DFT results

In experiments on BiTe (P-3m1), a = 6.47 Å (298 K). When tsumoite (bismuth monotelluride) is calculated with PBE+D3(BJ), the lattice parameter a is 4.420 angstrom and the unit-cell parameter c is 23.73 angstrom.
We ran PBE on CrAu4 (space group I4/m) and found that its lattice parameter a is 6.552 angstrom, its unit-cell parameter c is 4.102 angstrom, its volumetric mass density is 15.84 g/cm³, its mean nearest-neighbor separation is 2.890 angstrom and its minimum distance between any two atoms is 2.887 angstrom.